D022 VAl₃; optB88-vdW; atomic volume: 15 Å^3/atom